Calculated properties

Crystal & Space group & Method & Remark & Heat of formation [eV/atom] & measured \\
\hline
Zn$_{2}$AuPd$_{4}$Sc & R$\bar{3}$m, rhombohedral & PBE & - & -0.57 & - \\
ordered Ge$_{1.5}$Si$_{1.5}$N$_{4}$ & C2, monoclinic & PBE & doubtful: it includes the strain energy of another functional's geometry & -0.48 & - \\
Zr$_{2}$LaNaO$_{6}$ & Cm, monoclinic & r2SCAN & doubtful: it includes the strain energy of another functional's geometry & -3.48 & - \\
barium cuprate & Cmcm, orthorhombic & r2SCAN & - & -1.88 & - \\
CuIrLa$_{2}$Sb$_{4}$ & P$\bar{4}$m2, tetragonal & revPBE & - & -0.63 & - \\
B2 lanthanum monotelluride & - & PET-MAD-S 1.6 (machine-learned potential) & - & -1.58 & LaTe (Fm-3m): formation enthalpy -279.2 kJ/mol (298 K, Knudsen effusion mass spectrometry) \\
Ge$_{3}$C & Cm, monoclinic & LDA & - & 0.47 & - \\
MoZr$_{2}$N$_{3}$ & P$\bar{3}$m1, trigonal & MS2 & doubtful: it includes the strain energy of another functional's geometry & -1.29 & - \\
rutile TaO2 & P42/mnm & RPBE & - & -2.40 & - \\
ReWSe$_{2}$Te$_{2}$ & P3m1, trigonal & PET-MAD-S 1.6 (machine-learned potential) & doubtful: it includes the strain energy of another functional's geometry & -0.11 & - \\
ZrSeTe & P3m1, trigonal & PET-OMat-S (machine-learned potential) & doubtful: it includes the strain energy of another functional's geometry & -1.10 & - \\
PtSeTe & P3m1, trigonal & rev-vdW-DF2 & - & -0.32 & - \\